compound  space group  case  theory  calculated VBM–CBM gap [eV]
SnIrTe4  C2/m  P2/m-type order, 0% pairs of dissimilar atoms  DFT (r2SCAN)  0.00
Ge6SSe3Te2  P3m1  +3% biaxial strain in the (0001) plane, other dimensions held  hybrid DFT (HSE06)  0.99